[TASK] hexagonal BaCu2In (P6_3/mmc, hexagonal): mean density of states in a window of roughly ±0.2 eV centred on EF = 0.475 states/eV per atom
[PET-OMAD-S (machine-learned potential)] hexagonal ScCuGe (P-62m, hexagonal), (10-10) surface, 11.1 Å thick film: surface energy γ = 1.77 J m⁻²
[r²SCAN+rVV10] cubic NbSi (P2_13, cubic), (001) surface, 5.0 Å thick film: surface energy γ = 2.17 J m⁻²
[optPBE-vdW] Zr2S3Se, S-site P (site 1 of 3) in a sheet, 1/18 substitution: calculated max. energy gap near EF = 0.832 eV, calculated HOMO-LUMO energy gap ΔEHL = 0.000 eV
[PET-OMat-S (machine-learned potential)] trigonal Sr6ZnBi2 (P31m, trigonal), neutral Sr vacancy (4-fold site), 27 atoms per supercell, pure elements as reference: ΔEf = 0.83 eV
[rVV10+SOC] MnGaGe (I4/mmm), (001) surface, 5.7 Å film: net magnetic moment μ = 0.65 μB per atom
[r²SCAN] tetragonal Cs2NaFeCl6 (I4/mmm, tetragonal), Cl-site Se, 1/18 substitution: cell parameter a = 7.339 Å, c = 10.37 Å, mean dopant–nearest-neighbour distance = 2.214 Å, change in average atomic volume = 0.368 %
[vdW-DF-C09] tetragonal Ti12AgIn3 (P4/mmm, tetragonal), In-site Pb (site 2 of 2), 1/6 substitution: mean density of states in a window of roughly ±0.4 eV centred on EF = 1.373 states/eV per atom